DFT results

Formula, Space group, Case, Functional, Remark, Substitution energy [eV]
FeCo2Ga, Fm-3m, "Au substituting for Fe, 1 in 8", AM05, doubtful: it includes the strain energy of another functional's geometry, 1.40
MnTa3Mg4N8, "R-3m, #166", "F atom occupying a N lattice site (next to 3 Mg and 3 Ta), 1 in 16", hybrid DFT (HSE06), doubtful: it includes the strain energy of another functional's geometry, 0.31
BiInAu, "P3m1, #156", "Ga atom occupying an In lattice site (site 1 of 3), 1 in 12", PET-MAD-S 1.6 (machine-learned potential), -, 0.18
AlGaNP, "Cm, #8", "Sb atom occupying a P lattice site (site 2 of 3), 1 in 9", hybrid DFT (HSE06), doubtful: it includes the strain energy of another functional's geometry, 2.71
BaP2O4H4, "Ccce, #68", "Cl atom occupying an O lattice site, 1 in 16", r²SCAN+D4, doubtful: it includes the strain energy of another functional's geometry, 3.61
Cu2C3S3, "P-1, #2", "Be atom occupying a Cu lattice site (site 2 of 3), 1 in 8", hybrid DFT (HSE06), -, -0.57
ScI3, -, "Y substituting for Sc in a sheet, 1 in 8", vdW-DF3-opt1, -, -0.56
Ni4ScAs2, "P4_2/mnm, #136", "Zr atom occupying a Sc lattice site, 1 in 4", r²SCAN+rVV10, -, 0.24
HgPbK2Cl6, "R3, #146", "Rb atom occupying a K lattice site (site 2 of 2), 1 in 6", DFT (r2SCAN), -, -0.07
TaNb4Se2S2, C2/m, "P substituting for S, 1 in 6", PET-OMAD-S (machine-learned potential), -, 0.24
Cu5AgP, "P4/mmm, #123", "Te atom occupying a P lattice site, 1 in 4", vdW-DF2, doubtful: it includes the strain energy of another functional's geometry, 0.90
NbLiO2, "P6_3/mmc, #194", "Na atom occupying a Nb lattice site, 1 in 8", AM05, doubtful: it includes the strain energy of another functional's geometry, 3.54